DFT results

Q: What does ωB97X-D3(BJ) give for the gas-phase reaction between CoH(PF$_3$)$_4$ and atomic H yielding Co(PF$_3$)$_4$ and H$_2$ by abstraction?
A: The Co-H distance (reacting bond in the first reactant) is 1.48 Å, the Co-H Mayer bond order (reacting bond in the first reactant) is 0.64 and the Hirshfeld charge on the Co in the first reactant is -0.29 e.